{"compound": "amorphous In-Ga-Zn oxide (In:Ga:Zn = 3:1:1)", "system": "O atom (bonded to 2 In and 1 Zn; 3.77 Å from the defect) at an O vacancy (charge 0; the missing O was bonded to 2 In and 1 Zn; nearest metals In at 1.3 Å, In at 2.2 Å, Zn at 2.8 Å, Ga at 3.2 Å and In at 3.5 Å)", "method": "HSE06 on r2SCAN geometries", "remark": "such values missed their lab check; a learned potential made the glass; includes a lasting rearrangement of the glass", "¹⁷O quadrupole coupling C_Q (eQV_zz/h) [MHz]": 4.56}
{"compound": "monoclinic hafnium oxide", "system": "Nb_Hf, net spin 0 μB at charge +1 and 1 μB at charge 0", "method": "HSE06", "(+/0) thermodynamic transition level above the valence band edge [eV]": 3.76, "(+/0) thermodynamic transition level below the conduction band edge [eV]": 1.96}
{"compound": "bare (0001) face of ruthenium", "system": "(cyclopentadienyl)tris(dimethylamido)hafnium adsorbed on a full inhibitor layer of trimethoxy(propyl)silane (bound by Si(nPr)(OMe)3 → SiC6H15O3* + ½ H2; 1.9 per nm²), less one molecule per cell,, 1.57 nm² cell", "method": "r2SCAN+rVV10", "remark": "not checked against measurements", "molecular ΔE_ads (negative for binding) [eV]": -2.00}
{"compound": "layer of adsorbed NH3 on Si-terminated HfSi(210) (lattice parameters b < c < a)", "system": "1.07 nm² cell", "method": "r2SCAN+rVV10//rev-vdW-DF2", "remark": "not checked against measurements", "E_ads per adsorbate at 6.5 nm⁻² (average, negative = bound) [eV]": -0.85, "E_ads per adsorbate at 7.5 nm⁻² (average, negative = bound) [eV]": -0.77}